crystal  space group  case  method  result
BiMnSbO₆  P3̄1c  -  r2SCAN+U  Curie Weiss temperature -30 K
Ag4Te2S  C2/m  -  r2SCAN  interband ε2 (3 eV) 8.1; interband ε2 (5 eV) 8.1
CsNa₂Au₃Sb₂  R3̄m  121Sb Mössbauer spectrum  r2SCAN+rVV10  isomer shift against InSb (Sb) 0.43 mm/s; quadrupole coupling (Sb) -2.40 mm/s; field gradient Vzz (Sb) 5.46 ×10²¹ V/m²; field gradient's asymmetry (Sb) 0.00
Zr₂Co₃Si₄  Cmce  -  r2SCAN  nearest neighbours (Co–Si) 2.29 Å; nearest neighbours (Zr–Si) 2.76 Å